Calculated properties

reaction HCOOH* → HCO* + OH* on Ru(0001) precovered with 1.3 cod per nm², 1.59 nm² cell, cod: 1,5-cyclooctadiene by r2SCAN+rVV10//rev-vdW-DF2 (remark: the same calculation in rev-vdW-DF2 missed its lab check on clean surfaces' barriers; any barrier to entering the layer is left out) → energy of the transition state relative to the gas-phase reactant -0.75 eV